1. WCrCN (P3m1), substitutional S impurity at the N site, 1-in-9 replacement: PBEsol substitution energy 1.82 eV
2. Ni₃PdPtFe₅ (P4mm): PET-OMat-S (machine-learned potential) minimum optical phonon frequency ω_min at the Γ point (imaginary modes negative) 57.39 cm⁻¹